With r2SCAN on HSE06 geometries, we obtain for a substitutional La impurity at the Zr site (La(Zr)) in monoclinic ZrO2 in P21/c, #14 (charge 0, spin 1/2, about C1 symmetry, nucleus: Zr with 7 O at 2.01 to 2.34 Å, 2.12 Å from the atom with the most spin) (remark: a lower, rearranged state exists) a quadrupole interaction constant eQV_zz/h for zirconium-91 of -43.6 MHz and an atomic spin population (Voronoi partitioning) of -0.013 electrons.

Calculations on Al on Hf's site next to a vacancy of O in HfZrO4 in Pc (polar orthorhombic phase, Hf and Zr in alternate (001) planes, charge +2, spin 1/2, on the O site with 2 Hf and 2 Zr at a mean 2.19 Å, about C1 symmetry, nucleus: Zr with 7 O at 2.01 to 2.36 Å, 2.36 Å from the atom with the most spin) with PBEsol on HSE06 geometries yield a quadrupole interaction constant eQV_zz/h for zirconium-91 of -42.0 MHz and an atomic spin population (Voronoi partitioning) of -0.005 electrons.